DFT results

crystal & space group & case & method & result \\
\hline
(010) GST surface & No. 8 & terminated by Ge2Sb2Te5 over Ge2Sb2Te5 & r2SCAN+rVV10 & vertical relaxation of surface germanium (negative towards the centre of the slab) -0.27 Å; vertical relaxation of surface antimony (negative towards the centre of the slab) -0.13 Å \\
AgBSe2 & I-42d & (102) surface, ending in Se over Ag2B2Se2 & r2SCAN & vertical relaxation of surface selenium (negative towards the centre of the slab) 0.25 Å \\